FeGeO$_3$ clinopyroxene(001) surface in No. 15, 5.0 Å film | HSE12 (remark: doubtful: this k-mesh is coarse for a metal) | conduction band minimum below the vacuum level: 3.37 eV